Simulation summary

Calculations on Ge10As17Se73 glass (at.%) with r2SCAN+rVV10 (remark: a learned potential made the glass; this method failed its lab check; its conductivities tend to be low) yield a thermal conductivity at 600 K from Allen-Feldman theory of 0.145 W/(m·K).

Calculations on amorphous Zr67Ti25Ta8 oxide with r2SCAN+rVV10 (remark: a learned potential made the glass) yield a high-frequency relative permittivity (ε_∞) of 5.00 and an ε(0) of 24.5.

Calculations on amorphous Si57Sr35Al8 oxynitride with 36% N with r2SCAN+rVV10 (remark: a learned potential made the glass) yield a high-frequency relative permittivity (ε_∞) of 3.11 and an ε(0) of 9.85.

With r2SCAN+rVV10, we obtain for Ge44S56 glass (at.%) (remark: a learned potential made the glass; its conductivities tend to be high) a minimum thermal conductivity at 300 K (Cahill-Pohl model) of 0.44 W/(m·K), a high-temperature amorphous limit of thermal conductivity (Cahill–Pohl) of 0.45 W/(m·K), a longitudinal sound speed c_L of 3.24 km s⁻¹ and a shear wave speed of 1.85 km s⁻¹.

Calculations on (SnO2)0.48(ZnO)0.34(WO3)0.18 glass with r2SCAN with HSE06's shift (remark: a learned potential made the glass) yield a theoretical optical gap E_opt from Tauc extrapolation of 3.239 eV and a refractive index n at λ = 633 nm of 2.037.

Calculations on amorphous Si73Mg27 oxynitride with 69% N with r2SCAN+rVV10 (remark: a learned potential made the glass) yield a minimum thermal conductivity at 300 K (Cahill-Pohl model) of 1.5 W/(m·K), a high-temperature amorphous limit of thermal conductivity (Cahill–Pohl) of 2.1 W/(m·K), a longitudinal sound speed c_L of 8.70 km s⁻¹ and a shear wave speed of 5.00 km s⁻¹.

Calculations on amorphous Ti51Hf26Nb18Al5 with r2SCAN (remark: a learned potential made the glass; some cells are partly ordered; this method failed its lab check) yield a κ_tot at 600 K of 9.43 W/(m·K).

With r2SCAN+rVV10, we obtain for Si0.81Sr0.19O0.943N0.578 glass (remark: a learned potential made the glass; this method failed its lab check; its conductivities tend to be low) an AF thermal conductivity at 300 K of 0.849 W/(m·K) and a thermal diffusivity (300 K) of 0.448 mm²/s.

With r2SCAN+rVV10, we obtain for Ge16Se75S9 glass (at.%) (remark: a learned potential made the glass) a mean Born effective charge of germanium of 2.35 e, a mean Born effective charge of sulfur of -0.92 e and a mean Born effective charge of selenium of -0.38 e.

With r2SCAN+rVV10, we obtain for Si0.8B0.2O1.178N0.481 glass (remark: a learned potential made the glass) a harmonic c_V at 500 K of 1.01 kJ/(kg K) and a harmonic c_V at 600 K of 1.08 kJ/(kg K).

Calculations on (Ta2O5)0.367(Al2O3)0.3(HfO2)0.333 glass with r2SCAN (remark: a learned potential made the glass) yield an ε_s of 13.824.

With r2SCAN, we obtain for W63Au8N29 glass (at.%) (remark: a learned potential made the glass) a density of 16.094 g/cm³, a mean coordination number of 9.594, an average bond length of 2.678 Å and a formation energy per atom (E_form) of 0.150 eV atom⁻¹.